Crystal & Space group & Case & Method & Result \\
\hline
L12 Mn$_{3}$Sb & - & - & r2SCAN & density 7.32 g/cm^3; formation energy ΔE$_{cp}$ relative to the most competing phases 57 meV atom⁻¹; energy of cohesion 3.13 eV/atom; electronic density of states at the Fermi level N(E$_{F}$) 0.75 per eV per atom \\
hexagonal InRhPr & P-62m & spin-restricted & PBE & elastic shear modulus 30 GPa; elastic modulus 80 GPa \\